Calculated properties

Task: estimate the scalar-relativistic Hartree-Fock result for the Be–Tl pair (neutral atoms, isolated) (ΔE = E_pair − ΣE_atom, lowest electronic state identified) (remark: not checked against measurements; lacks spin-orbit coupling, which matters here).
Answer: interaction potential at an internuclear distance of 1.3 Å 15.69 eV, interaction potential at an internuclear distance of 1.4 Å 10.83 eV, interaction potential at an internuclear distance of 1.5 Å 7.494 eV, interaction potential at an internuclear distance of 1.6 Å 5.187 eV, interaction potential at an internuclear distance of 1.8 Å 2.529 eV and interaction potential at an internuclear distance of 2 Å 1.224 eV

Task: estimate the scalar-relativistic ωB97M-V result for the O–Sb pair (neutral atoms, isolated) (ΔE = E_pair − ΣE_atom, lowest electronic state identified) (remark: not checked against measurements).
Answer: interaction potential at an internuclear distance of 1.1 Å 39.76 eV, interaction potential at an internuclear distance of 1.2 Å 21.49 eV, interaction potential at an internuclear distance of 1.3 Å 10.10 eV, interaction potential at an internuclear distance of 1.4 Å 3.238 eV, interaction potential at an internuclear distance of 1.5 Å -0.720 eV and interaction potential at an internuclear distance of 1.6 Å -2.836 eV